First-principles data

initially bare Al(100), then modified (added Cl: 6.3 per nm²), recoil ejection of AlCl from the surface, kick along the outward normal to the group fragment of 1 Al and 1 Cl as a whole with ligands that it shared with its neighbours, which has 7 Al-Al and 1 Cl-Al bonds to the surface and whose Al lies 5.03 Å below the highest atom, 1.27 nm² cell at 0 K by DFT-r2SCAN -> average Al–Al bond distance to the substrate before the kick 2.84 angstrom, length of the Cl-Al bond anchoring it to the surface prior to recoil 2.22 angstrom, pre-kick Al-Cl bond length in the group 2.61 angstrom, total QTAIM charge of the group prior to recoil -0.51 e, pre-kick Bader charge of the kicked Al 0.35 e, pre-recoil average Bader net charge of the aluminum atoms bonded to it 0.21 e